Computed values

Within r2SCAN+rVV10, a freestanding (101)-oriented tetragonal HfO2 (P42/nmc) thin film with a thickness of 6 cation layers (indexing cell: 3.6 × 3.6 × 5.2 Å, supercell: 1×2, surfaces: bare) (remark: not checked against measurements; it may have no barrier to the lower form; only metastable) is found to have a mean bond length of surface oxygen with 2 cation neighbours of 2.04 Å, an average Bader charge on surface O atoms bonded to 2 cations of -1.28 e, a mean bond length of surface oxygen with 3 cation neighbours of 2.19 Å, an average Bader charge on surface O atoms bonded to 3 cations of -1.34 e, a mean bond length of surface oxygen with 4 cation neighbours of 2.20 Å and an average Bader charge on surface O atoms bonded to 4 cations of -1.34 e.
Within PBE0-D3(BJ)//ωB97X-D3(BJ), the gas-phase dissociative ionization e⁻ + GeCl3(acac) → GeCl2(acac)⁺ + Cl + 2 e⁻ (acac: acetylacetonato) (remark: not checked against measurements) is found to have a thermodynamic energy threshold E_thr at 0 K of 9.33 eV.
The reaction Y-O + H2O → Y-OH + H-O of one molecule with one Y-O bond in amorphous Y2Si2O7 network (one representative bond of length 2.19 Å between the attacked Y (bound to 7 O) and the departing O (bound to 1 Si and 2 Y, at 108° and 141° to the bond)) was studied in r2SCAN+rVV10 (remark: barely checked against measurements; a learned potential made the glass; other bonds change too; probably about 0.2 eV too low, to judge by coupled cluster on molecules; the search is unsure in glasses with a metal; the attacked bond doesn't fully break), where its energy of the activated complex relative to the free gas and the bare glass equals 0.61 eV and its activation energy relative to the molecule's lowest-energy state next to the bond equals 0.33 eV.
Within r2SCAN+rVV10, the BCl3/wurtzite ZnO(10-10) adsorption system, fluorinated surface with 11.9 fluorine atoms/nm² (coverage 0.75 per nm², reacted: split into BCl2 (on O) and Cl (on Zn), 1 B-Cl bond opened) (remark: not checked against measurements; the surface is metastable, as it has a lower form; other products may be lower) is found to have a ΔE_ads, reactive, from the gas phase (exothermic < 0) of -2.02 eV.
Within PBE0-D3(BJ), the gas-phase reaction InCl2(NEtMe) → InCl2 + NEtMe is found to have a length of the In-N bond to the dissociating ligand before dissociation of 1.989 Å, a Wiberg-Mayer bond order to the leaving group (total) of 0.95, a relaxed bond force constant k_relaxed for the bond that dissociates of 325 N/m, a net Bader charge on the leaving group in the reactant of -0.44 e and an unrelaxed electronic dissociation energy of 230 kJ/mol.
OC(O)C(O)CC(O)O* → OC(O)CC(O)CO* + O* on Cu(111) was studied in optB88-vdW//rev-vdW-DF2 (remark: not checked against measurements), where its ΔE of reaction with adsorbates at infinite separation equals 0.87 eV.
RhH(PF3)4 on Rh(111) was studied in RPBE//rev-vdW-DF2 (remark: the same calculation in rev-vdW-DF2 missed its lab check; an adsorbed state has a lower form, perhaps behind a barrier), where its energy of adsorption (negative = exothermic) equals 1.43 eV and its formation energy (reference phases: Rh(s), HF(g), PH3(g), H2(g)) equals -4.17 eV.
A Zn atom (bonded to 3 O; 2.12 Å from the defect) at an O vacancy (charge 0; the missing O was bonded to 2 In and 2 Zn; nearest metals In at 1.4 Å, Zn at 2.1 Å, In at 2.7 Å, Zn at 3.2 Å and Zn at 3.3 Å) in amorphous indium zinc oxide with an atomic In:Zn ratio of 1:3 was studied in r²SCAN (remark: not checked against measurements; a learned potential made the glass; includes a lasting rearrangement of the glass; with the core hole its sign may differ), where its initial-state zinc 1s core-electron binding energy minus its mean value in the film without defects equals 0.71 eV and its initial-state ΔBE(Zn 1s) vs. the same atom without the defect equals 0.30 eV.
Within LAK, the Al_N substitution in the TiN(001)/amorphous HfO2/TiN(001) sandwich containing 5.2 extra O per nm² (interface 1, 0.7 Å from the electrode's outermost plane, site bonded to 1 Hf and 5 Ti, 8.6×10¹³ /cm²) (remark: one site in one model; the defect moves or rebonds away from this site; includes another atom's leaving its site; includes a wider rearrangement of the stack; not checked against measurements) is found to have a formation energy at the electrode's Fermi level (against fcc Al and N2 molecules) of 0.94 eV.
Within PBE0-D3(BJ)//ωB97X-D3(BJ), dissociative ionization of gaseous SiClBr2I into SiClBrI + Br⁺ + 2 e⁻ by electron impact (remark: not checked against measurements) is found to have a thermodynamic energy threshold E_thr at 0 K of 15.42 eV.
Within transition-state theory on optB88-vdW//r2SCAN+rVV10, the reaction C6H17N2Si* + H2 → SiMe2(NMe2)2 + H* at a full inhibitor layer of bis(dimethylamino)dimethylsilane (bound by SiMe2(NMe2)2 → SiC6H17N2* + ½ H2; 0.7 per nm²) on clean (0001) surface of cobalt (A = 1.47 nm², P = 10 Pa) (remark: r2SCAN+rVV10 missed its lab check on layers' densities and losses) is found to have a −kB d ln k_des/d(1/T) of the gaseous product at 250 °C of 1.23 eV and a log10 of the first-order rate constant for desorption of the gaseous product in s⁻¹ at 250 °C of 8.8.
Within r²SCAN, O on C's site next to P on Si's site in 4H-SiC (P63mc) (4H polytype, charge +1, on the Si site with 4 C at 1.88 to 1.89 Å and the C site with 4 Si at 1.88 to 1.90 Å, atom: O with 3 Si at 1.78 to 1.82 Å, part of the defect) is found to have an O Bader charge q (ground state) of -1.70 e.